DFT results

When BiCaMg$_{2}$P in P3m1 is calculated with r²SCAN+rVV10, the Bi 6s PDOS per atom integrated over occupied states is 1.8, the normalized first moment of the occupied Bi 6s projected density of states about the VBM is -10.70 eV, the Bi 6p PDOS per atom integrated over occupied states is 5.0, the normalized first moment of the occupied Bi 6p projected density of states about the VBM is -2.05 eV, the P 3p PDOS per atom integrated over occupied states is 5.0 and the normalized first moment of the occupied P 3p projected density of states about the VBM is -2.77 eV.